Simulation summary

compound; space group; functional; volume per atom [Å³ per atom]
In2Ga2AsSb3; Pmm2; rev-vdW-DF2; 31.6